When the Mn₃Co₃Si₂(112̄0) surface (R3m) (t_film = 3.9 Å) is calculated with HSE03, the density of states within about 0.2 eV of the Fermi energy is 0.280 states/eV per atom and the largest single-site spin moment (m_max) is 4.236 Bohr magnetons.